{"compound": "CaAl₂Se₄", "space_group": "I422", "system": "(100)-oriented surface, 7.4-Å-thick slab", "method": "hybrid DFT (HSE06)", "computed smallest direct gap [eV]": 3.859}
{"compound": "SrCuBi", "space_group": "R3m", "system": "(11-20) surface, 6.9 Å film", "method": "hybrid DFT (HSE06)", "computed smallest direct gap [eV]": 0.393}